First-principles data

AlN, -1% (0001) biaxial strain by HSE06 hybrid DFT => theoretical band gap 5.6 eV; vs experiment: unstrained AlN (P63mc): band gap = 5.9 eV